Compound & Space group & System & Theory & Result \\
\hline
orthorhombic Mo$_2$Re & Fmmm & - & PET-OMat-S (machine-learned potential) & volume 15.5 Å³/atom \\
Al$_{3}$As$_{5}$GaIn & No. 160 & (11$\bar{2}$0) slab, slab thickness = 4.1 Å & HSE06 hybrid DFT & ionization energy 5.89 eV \\